rev-vdW-DF2 gives SiH2Br2 adsorbed at the Si-terminated ZrSi2(021) surface, indexed with c < a < b a d(Si_ads–Zr_surf), shortest of 3.27 Å, a d(H_ads–Zr_surf), shortest of 2.12 Å, a length of the longest Br-Si bond within the adsorbed species of 2.24 Å and a length of the longest Si-H bond within the adsorbed species of 1.53 Å.